aqueous [Ag(S2O3)2]³⁻, linear, singlet, ligand bound by 2 S; ligand, in any protonation state: thiosulfate by B3LYP-D4/C-PCM with no outer waters => Ag–ligand bond length (S donor) 2.391 Å